Interstitial Ni in diamond-cubic Ge in Fd-3m was studied in HSE06, where its distance from the Ni atom to its nearest neighbour, Ge (charge +1) equals 2.40 Å.